First-principles data

Formula & System & Functional & Remark & Most stable charge state for EF at the valence band maximum of monolayer WS2 [e] & net charge of the most stable defect state when the Fermi level is aligned with the CBM of the WS2 monolayer [e] \\
\hline
S vacancy near the a-HfO2/monolayer-WS2 interface & in monolayer WS2, 1.5 Å from interface 2, coordinated by 3 W & r2SCAN+rVV10 & one site in one model; shallow levels aren't counted & 0.00 & -1 \\